DFT results

Calculations on the (111) surface of Cu (Fm-3m) (4.1 Å film) with DFT (LDA) (remark: doubtful: it includes the strain energy of another functional's geometry) yield a γ_surf of 1.81 J/m^2. Experiment gives Cu (Fm-3m) a mean surface energy of 1.67 J/m².
Calculations on a two-dimensional crystal of SnSSe (P3m1) (1 ML) with PET-OMAD-S+D3(BJ) (machine-learned potential) yield a ΔH_f of -0.34 eV atom⁻¹.